DFT results

GaAlO2 (R-3m); HSE; computed VBM–CBM gap 0.00 eV
Ca2MgCu4Si3 (P-4m2); r²SCAN; ΔHf -0.34 eV per atom
Gd₂Co₃Si₅ (No. 72); r²SCAN; magnetic moment 0.00 μB per atom
SnBS₃ (No. 14); r2SCAN+rVV10; distance to the convex hull 114 meV per atom; crystal binding energy relative to isolated atoms 4.20 eV per atom; crystal density 3.58 g/cm³; formation energy with SOC -0.395 eV per atom
HfTi₂Mn₉ (No. 12); r²SCAN; maximum spin moment within an atomic sphere 3.17 μB
C36H30I2P2Pd (P-1); HSE; computed minimum direct band gap 2.93 eV; computed Eg^SOC 2.71 eV; computed minimum vertical band gap in the presence of SOC 2.74 eV
La6GeAs3Cl2 (C2/m); r2SCAN+rVV10; NN La–As separation 2.99 angstrom; NN La–Ge separation 3.03 angstrom; NN La–Cl separation 3.12 angstrom
MgZr₂Ru₅B₂ (No. 127); r²SCAN; volume 13.6 Å³/atom